First-principles data

second transition state in the aqueous cleavage of the Si-P bond of SiH2(OH)-PH2 (a cluster model of phosphorus-doped silicon) by water (helped by H3PO4), 3 further explicit waters, etchant at 1 mol/L, associative path; at this point: Si-O forms; B3LYP-D4/C-PCM; Si–P distance to the leaving group: 2.330 Å; abs(ν_imag): 54 1/cm; bond-forming Si–O distance: 3.143 Å; angle θ between the incipient bond and the bond to the leaving group (LG): 176 deg